Computed values

With BEEF-vdW on rescaled rev-vdW-DF2 geometries, we obtain for an interstitial S atom just below the stepped (10-15) surface of ruthenium (S coverage of 1.0 atoms/nm², most favorable site at most 2.15 Å beneath the surface) (remark: the same calculation in rev-vdW-DF2 missed its lab check on pure metals; a host atom moved far off its site; metastable, as a structure with a displaced host atom lies lower) an absorption energy (S taken from gaseous H2S minus H2, negative if exothermic) of 1.34 eV and an energy relative to S on the surface of 3.92 eV.